First-principles data

Crystal & System & Theory & Remark & Reaction enthalpy ΔH at T = 298 K [eV] \\
\hline
reaction IrCp(CO)2(g) + 5/2 N2H4(g) → Ir(s) + 5 HCN(g) + 2 CO(g) + 5 H2(g) & - & ωB97M-V with measured sublimation enthalpies & this method missed its lab check & 4.39 \\
conversion of 2 PtCl₂(CO)₂ and 8 SiHCl₃ gas molecules into one formula unit of solid Pt₂Si plus 7 SiCl₄, 4 CO and 4 H₂ in the gas phase & - & ωB97M(2) with measured sublimation enthalpies and rev-vdW-DF2's formation energy of the solid & the same calculation in ωB97M-V missed its lab check & -4.28 \\
reaction Rh(acac)(CO)2(g) → Rh(s) + 3/2 C2H2(g) + 4 CO(g) + 2 H2(g) & acac: acetylacetonate & CCSD(T) with measured sublimation enthalpies & - & 5.59 \\
the reaction MoF6(g) + 6 Zn(C2H5)2(g) → Mo(s) + 6 Zn(C2H5)F(g) + 6 C2H4(g) + 3 H2(g) & - & ωB97M(2) with measured sublimation enthalpies & the same calculation in ωB97M-V missed its lab check & 1.63 \\
the reaction Ru(PF3)5(g) + 15 CH3CH2OH(g) → Ru(s) + 15 CH3CHO(g) + 5 PH3(g) + 15 HF(g) & - & ωB97M-V with measured sublimation enthalpies & this method missed its lab check & 20.91 \\
the reaction TiBr4(g) + 4 SiH3N(CH3)2(g) → TiSi2(s) + 4 CH3NCH2(g) + 2 SiBr2(g) + 8 H2(g) & - & ωB97M-V with measured sublimation enthalpies and rev-vdW-DF2's formation energy of the solid & this method missed its lab check & 7.14 \\
reaction Al(C2H5)3(g) + RuO4(g) → RuAl(s) + 3/2 C2H4(g) + 3/2 C2H6(g) + 2 O2(g) & - & ωB97M(2) with measured sublimation enthalpies and rev-vdW-DF2's formation energy of the solid & the same calculation in ωB97M-V missed its lab check & 1.54 \\
reaction NiCp(NO)(g) + 6 SiH2Cl2(g) → NiSi2(s) + CpH(g) + 4 SiHCl3(g) + 7/2 H2(g) + NO(g) & - & ωB97M(2) with measured sublimation enthalpies and rev-vdW-DF2's formation energy of the solid & the same calculation in ωB97M-V missed its lab check & -0.31 \\